Computed values

transition-state theory on optB88-vdW//r²SCAN+rVV10 predicts that the reaction HexSH → C6H13S* + H* (by C-H scission; HexSH = hexanethiol) on bare Ru(0001) slab (supercell area 1.01 nm², p_gas = 10 Pa) (remark: r2SCAN+rVV10 missed its lab check on sticking probabilities; a lower path may exist; with estimated vibrations) has a common logarithm of the forward reaction rate coefficient (per second, from the adsorbed state) at 250 °C of 5.6.

PBEsol on r²SCAN+rVV10 geometries predicts that an m-HfO2 (001) slab in vacuum (P21/c, 6 cation layers) (2×1 cell, bare, doped with 1 La for Hf and 1 interstitial H per 53 Å² cell, dopants in the second cation layer) (remark: the same calculation in r2SCAN+rVV10 missed its lab check; includes a lasting rearrangement of the host; includes a move of the H to the surface) has an energy change on moving La from the middle of the film to the given site (negative if favorable) of -0.753 eV per La.